DFT results

hexagonal Hf$_{4}$AsSnN$_{2}$ [P$\bar{6}$m2] was studied in DFT-PBEsol, where its average volume per atom equals 15.6 Å³/atom.